formula	symmetry	case	theory	remark	net spin moment [Bohr magnetons per atom]
SnVS4	P2/m	-	PBE	not the ground state	0.00
MnFeCo	I4mm	-	r2SCAN	-	2.52
Fe2Pt3AuNi2	Pmm2	-	PBE	-	1.12
VCaSrO4	I4mm	+4.5% shear strain between [110] and [001]	PBEsol	-	0.12